We ran DFT-r2SCAN on SmAsS [Pnma] and found that its quadrupole coupling size (S) is 4.21 MHz and its highest NQR line (S) is 2.12 MHz.
We ran DFT-r2SCAN on ScCo2B6 [Immm] and found that its quadrupole coupling size (Co) is 27.5 MHz and its highest NQR line (Co) is 5.69 MHz.
We ran DFT-r2SCAN on LaNiZn [C2/m] and found that its quadrupole coupling size (Ni) is 24.1 MHz, its highest NQR line (Ni) is 12.6 MHz, its field gradient Vzz (Zn) is 3.94 ×10²¹ V/m², its field gradient's asymmetry (Zn) is 0.39, its quadrupole coupling size (Zn) is 11.6 MHz and its highest NQR line (Zn) is 3.39 MHz.
We ran r2SCAN+U on Bi2NiTiO6 [R3] and found that its quadrupole coupling size (Ti) is 13.5 MHz and its highest NQR line (Ti) is 2.89 MHz.
We ran DFT-r2SCAN on Sr2Pd6In [C2/m] and found that its quadrupole coupling size (In) is 261 MHz and its highest NQR line (In) is 43.5 MHz.
We ran DFT-r2SCAN on MgV2Ga4 [I4/mmm] and found that its quadrupole coupling size (V) is 5.77 MHz, its highest NQR line (V) is 1.24 MHz, its field gradient Vzz (Ga) is -9.07 ×10²¹ V/m², its field gradient's asymmetry (Ga) is 0.48, its quadrupole coupling size (Ga) is 37.5 MHz and its highest NQR line (Ga) is 19.4 MHz.
We ran r2SCAN+rVV10 on Cs3AlSb2 [Ibam] and found that its quadrupole coupling size (Sb) is 242 MHz and its highest NQR line (Sb) is 71.2 MHz.
We ran DFT-r2SCAN on LaPt2O4 [I4_1/a] and found that its quadrupole coupling size (O) is 6.38 MHz and its highest NQR line (O) is 1.76 MHz.
We ran DFT-r2SCAN on Hf3NiAl2C [Fd-3m] and found that its quadrupole coupling size (Ni) is 3.05 MHz, its highest NQR line (Ni) is 1.52 MHz, its field gradient Vzz (Al) is -0.06 ×10²¹ V/m², its field gradient's asymmetry (Al) is 0.00, its quadrupole coupling size (Al) is 0.212 MHz and its highest NQR line (Al) is 0.063 MHz.
We ran r2SCAN+rVV10 on C18H12BeN2O2S2 [Aea2] and found that its quadrupole coupling size (Be) is 0.352 MHz, its highest NQR line (Be) is 0.177 MHz, its field gradient Vzz (O) is 13.7 ×10²¹ V/m², its field gradient's asymmetry (O) is 0.57, its quadrupole coupling size (O) is 8.47 MHz and its highest NQR line (O) is 2.41 MHz.
We ran DFT-r2SCAN on YHfCo2Zn [Imm2] and found that its quadrupole coupling size (Zn) is 22.6 MHz and its highest NQR line (Zn) is 6.26 MHz.
We ran DFT-r2SCAN on La2Cu7Zn2Al [P2/m] and found that its quadrupole coupling size (Zn) is 8.92 MHz, its highest NQR line (Zn) is 2.64 MHz, its field gradient Vzz (Al) is 1.19 ×10²¹ V/m², its field gradient's asymmetry (Al) is 0.51, its quadrupole coupling size (Al) is 4.21 MHz and its highest NQR line (Al) is 1.21 MHz.
We ran r2SCAN+U on CaVF4 [C2/c] and found that its quadrupole coupling size (V) is 8.35 MHz and its highest NQR line (V) is 1.73 MHz.
We ran DFT-r2SCAN on LaCuSi [P6_3/mmc] and found that its quadrupole coupling size (Cu) is 50.1 MHz, its highest NQR line (Cu) is 25.0 MHz, its field gradient Vzz (Si) is -0.87 ×10²¹ V/m² and its field gradient's asymmetry (Si) is 0.00.
When Ti2Ni2Sn [Cmmm] is calculated with DFT-r2SCAN, the quadrupole coupling size (Ni) is 24.8 MHz, the highest NQR line (Ni) is 12.8 MHz, the field gradient Vzz (Sn) is -17.3 ×10²¹ V/m² and the field gradient's asymmetry (Sn) is 0.63.
When BiGaTi2S6 [P21/m] is calculated with DFT-r2SCAN, the quadrupole coupling size (Ga) is 12.2 MHz and the highest NQR line (Ga) is 6.28 MHz.
When Nb2Ni2Pd [P4/mbm] is calculated with DFT-r2SCAN, the quadrupole coupling size (Ni) is 16.0 MHz, the highest NQR line (Ni) is 8.19 MHz, the field gradient Vzz (Pd) is 5.33 ×10²¹ V/m², the field gradient's asymmetry (Pd) is 0.00, the quadrupole coupling size (Pd) is 85.0 MHz and the highest NQR line (Pd) is 25.5 MHz.
We ran DFT-r2SCAN on TiVAl2 [P4/mmm] and found that its quadrupole coupling size (V) is 1.31 MHz, its highest NQR line (V) is 0.280 MHz, its field gradient Vzz (Al) is -2.08 ×10²¹ V/m², its field gradient's asymmetry (Al) is 0.00, its quadrupole coupling size (Al) is 7.37 MHz and its highest NQR line (Al) is 2.21 MHz.
When BaYCuCoO5 [P4/nmm] is calculated with r2SCAN+U, the quadrupole coupling size (Co) is 199 MHz and the highest NQR line (Co) is 42.6 MHz.
When Ba3CaTc2N6 [P-3m1] is calculated with DFT-r2SCAN, the quadrupole coupling size (Tc) is 52.8 MHz, the highest NQR line (Tc) is 8.80 MHz, the field gradient Vzz (N) is 5.83 ×10²¹ V/m², the field gradient's asymmetry (N) is 0.31, the quadrupole coupling size (N) is 2.88 MHz and the highest NQR line (N) is 2.38 MHz.
When ZnInGaSe2S2 [C2] is calculated with DFT-r2SCAN, the quadrupole coupling size (In) is 39.8 MHz, the highest NQR line (In) is 6.62 MHz, the field gradient Vzz (Ga) is 0.55 ×10²¹ V/m², the field gradient's asymmetry (Ga) is 0.75, the quadrupole coupling size (Ga) is 2.28 MHz and the highest NQR line (Ga) is 1.24 MHz.
We ran DFT-r2SCAN on HfPtZn2 [Cmcm] and found that its quadrupole coupling size (Zn) is 9.12 MHz and its highest NQR line (Zn) is 2.52 MHz.
We ran DFT-r2SCAN on LaMnNi2 [R-3m] and found that its quadrupole coupling size (Mn) is 66.9 MHz, its highest NQR line (Mn) is 20.1 MHz, its field gradient Vzz (Ni) is 3.58 ×10²¹ V/m², its field gradient's asymmetry (Ni) is 0.20, its quadrupole coupling size (Ni) is 14.0 MHz and its highest NQR line (Ni) is 7.05 MHz.
We ran DFT-r2SCAN on MgCoSb [P4/nmm] and found that its quadrupole coupling size (Co) is 25.0 MHz, its highest NQR line (Co) is 5.36 MHz, its field gradient Vzz (Sb) is -10.5 ×10²¹ V/m², its field gradient's asymmetry (Sb) is 0.00, its quadrupole coupling size (Sb) is 137 MHz and its highest NQR line (Sb) is 41.2 MHz.